{"formula": "Mo3W2", "case": "thin (100)-oriented layer, t_film ≈ 13 Å, surface ∥ parent {211}_cubic", "xc": "DFT-PBEsol", "work function [eV]": 4.2}
{"formula": "B2 LuAu", "sg": "Pm-3m", "case": "(110) surface, 20.0 Å film", "xc": "AM05", "remark": "doubtful: it includes the strain energy of another functional's geometry", "γ_surf [J/m²]": 1.4}
{"formula": "Hf3Zr2TiC3N3", "sg": "P31m", "xc": "rVV10", "computed band gap [eV]": 0.0}
{"formula": "Ba6LiN2Na", "sg": "P-6m2", "case": "neutral Vac_N, 30-atom simulation cell", "xc": "DFT-PBEsol", "D(E) averaged from about 0.4 eV below to about 0.4 eV above EF [states/eV per atom]": 0.935}